Experimentally, AlP (zincblende, F-43m) at ambient pressure has a thermal conductivity of 0.9 W/(cm K) and a thermal conductivity of 90 W/(m K) (298 K).
Q: What does r2SCAN give for wurtzite aluminium phosphide (P6₃mc) (under 3 GPa pressure)?
A: The lowest ω_opt(Γ) (< 0 if imaginary) is 106.8 1/cm, the κ_l,avg (300 K) is 100.4 W/m·K, the in-plane (⊥ c) lattice thermal conductivity at 300 K is 102.5 W/m·K, the c-axis lattice thermal conductivity at 300 K is 96.34 W/m·K and the average lattice thermal conductivity of the isotopically pure crystal at 300 K is 100.4 W/m·K.